Task: estimate the hybrid DFT (HSE06) result for vacant O site near the boundary between non-crystalline Al2O3 and non-crystalline InGaZnO4 (1.5 Å into the amorphous InGaZnO4 from interface 1, at a site bonded to 1 Ga + 2 In) (remark: one site in one model; one charge is only metastable; the glass itself may hold the carrier; a nearby site is lower; a lower state of another sort isn't counted; the carrier is trapped on other atoms nearby; a lower structure may be missing; this method missed its lab check; includes rebonding).
Answer: vertical level above valence band of amorphous InGaZnO4 (charge +1 to +2) 1.50 eV, relaxation energy after the vertical transition (charge +1 to +2) 1.28 eV and mass-weighted displacement ΔQ between the charge states (+2/+1) 13.1 amu^½ Å

Task: estimate the hybrid DFT (HSE06) result for vacant O site near the boundary between non-crystalline SiO2 and non-crystalline InGaZnO4 (4.2 Å into the amorphous InGaZnO4 from interface 1, at a site bonded to 1 Ga + 2 In) (remark: one site in one model; a metastable level; the glass itself may hold the carrier; not converged with the cell's size; this method missed its lab check; includes rebonding).
Answer: vertical level above valence band of amorphous InGaZnO4 (charge 0 to +1) 0.72 eV, relaxation energy after the vertical transition (charge 0 to +1) 1.50 eV and mass-weighted displacement ΔQ between the charge states (+1/0) 16.0 amu^½ Å

Task: estimate the hybrid DFT (HSE06) result for vacant O site near the boundary between non-crystalline HfO2 and non-crystalline InGaZnO4 (1.4 Å into the amorphous InGaZnO4 from interface 1, at a site bonded to 1 Ga + 2 Zn) (remark: one site in one model; one charge is only metastable; the glass itself may hold the carrier; includes a wider rearrangement of the stack; the carrier is trapped on other atoms nearby; not converged with the cell's size; a lower structure may be missing; this method missed its lab check; includes rebonding).
Answer: vertical level above valence band of amorphous InGaZnO4 (charge +1 to +2) 2.09 eV, relaxation energy after the vertical transition (charge +1 to +2) 1.14 eV and mass-weighted displacement ΔQ between the charge states (+2/+1) 25.2 amu^½ Å